Within DFT-r2SCAN, Nb3W2Mo2 (R-3m) is found to have a DOS near EF (about ±0.2 eV) of 0.502 states/eV per atom.